Simulation summary

| compound | space group | system | method | result |
|---|---|---|---|---|
| Sr4Ag2HgCd3V6O24 | C2/c | - | r²SCAN | κ$_L$ along the highest-κ direction at 300 K (r2SCAN, BTE) 1.10 W m-1 K-1 |
| OsTc5N3 | R3m | - | r²SCAN | computed energy band gap 0.00 eV |
| Cs-Au compound Cs$_2$Au | I4/mmm | (105)-oriented surface | r2SCAN+rVV10 | specific surface energy 0.17 J/m² |
| PbGaSbO$_6$ | P4$_2$nm | - | HSE | computed energy band gap 1.81 eV |
| Mg2HgTe3 | Cc | (101) surface | r2SCAN+rVV10 | specific surface energy 0.40 J/m² |
| CaY$_2$Te$_8$Se$_2$ | P$\bar{4}$m2 | - | vdW-DF3-opt2 | atomic volume 29.7 Å³ per atom |
| Cu3Ga3Al4 | Im-3m | - | r²SCAN | magnetization M 0.00 μ_B/atom |
| Ti$_2$V$_2$O$_9$ (titanium vanadium oxide) | C2/c | - | r2SCAN+U | magnetization M 0.00 μ_B/atom |
| Na$_5$C$_4$S$_2$ | Immm | - | r²SCAN | heat of formation -0.66 eV per atom |
| FeCoB2 | Pmc21 | - | GGA-PBEsol | density ρ 7.44 g/cm³; Fermi-level density of states 0.51 per eV per atom |
| Gd5Y3O12 | I212121 | - | r²SCAN | mean free path above which phonons carry half of the heat at 300 K (Boltzmann transport, r²SCAN) 142.3 nm; r2SCAN BTE 4ph share of heat-carrying phonon scattering at T = 300 K 2.1 % |
| Mg$_4$SnAs$_2$Se$_3$ | I$\bar{4}$m2 | - | r²SCAN | density ρ 3.74 g/cm³; E$_{hull}$ (compound itself excluded from the hull) 13 meV per atom; energy of cohesion 3.38 eV per atom |
| Zr$_5$C$_4$O | R$\bar{3}$m | - | r²SCAN | atomic volume 12.9 Å³ per atom |
| CuIn$_2$PSe$_2$ | I$\bar{4}$m2 | - | r²SCAN | magnetization M 0.00 μ_B/atom |
| LiAgCl$_2$ (lithium silver chloride) | R$\bar{3}$m | wavelength: 193, thickness: 2000, diameter: 80, bias: 5, gap: HSE06, bands: semilocal | a photodiode's simulation (drift-diffusion, with HSE06's gap and AMSET on r2SCAN's bands) | photodiode cut-off frequency 2.02 GHz; QE at 193 nm 100 %; bandwidth-efficiency product (BEP) 2.02 GHz; saturation photocurrent per unit area 182.2 A/cm² |
| Na$_2$PbNiO$_4$ (sodium lead nickel oxide) | I2$_1$2$_1$2$_1$ | - | r2SCAN+U | compression modulus 111 GPa |